Ta3Pd2 (space group I4/mmm)
functional: DFT-PBEsol
G: 67 GPa
tensile modulus: 183 GPa

HfVGe (space group I4/mmm)
functional: DFT-r2SCAN
G: 88 GPa
tensile modulus: 219 GPa

Y3ZrN4 (space group R-3m)
functional: r2SCAN+rVV10
G: 144 GPa
tensile modulus: 347 GPa

Ni16GeSi15O48 (space group P1)
functional: r2SCAN+U
G: 60 GPa
tensile modulus: 155 GPa

cesium lead iodide dibromide (space group Pnma)
functional: DFT-r2SCAN
G: 6 GPa
tensile modulus: 15 GPa

Nb2Sn (space group P4_2/mnm)
functional: DFT-r2SCAN
G: 56 GPa
tensile modulus: 151 GPa

Cr9CoB6 (space group I4/m)
functional: DFT-PBEsol
G: 192 GPa
tensile modulus: 480 GPa

Sc3Cu3Sb4 (space group I-43d)
functional: DFT-r2SCAN
G: 47 GPa
tensile modulus: 120 GPa